{"formula": "amorphous Hf2Si2O5N2", "case": "La on Hf's site", "xc": "HSE06", "remark": "this method missed its lab check in oxides; a learned potential made the glass", "1σ site-to-site variation in the vertical trap level above EV, charge state change 0 to -1 [eV]": 0.15}
{"formula": "non-crystalline 61Bi2O3–39Ta2O5 (mol%)", "xc": "r2SCAN+rVV10", "remark": "a learned potential made the glass", "phonon heat capacity Cv(500 K) in the harmonic approximation [J/(g K)]": 0.287, "phonon heat capacity Cv(600 K) in the harmonic approximation [J/(g K)]": 0.295}
{"formula": "non-crystalline Si46Se54", "xc": "r2SCAN+rVV10", "remark": "a learned potential made the glass; this method failed its lab check; its conductivities tend to be low", "κ at room temperature in the Allen-Feldman model [W/(m·K)]": 0.192, "α(300 K) [mm²/s]": 0.152}
{"formula": "amorphous La54Ti46 oxide", "xc": "r2SCAN+rVV10", "remark": "a learned potential made the glass", "300 K min. thermal conductivity (Cahill-Pohl) [W/(m·K)]": 0.86, "high-T Cahill-Watson-Pohl minimum thermal conductivity [W/(m·K)]": 0.95, "longitudinal speed of sound [km s⁻¹]": 5.00, "transverse sound velocity [km s⁻¹]": 2.53}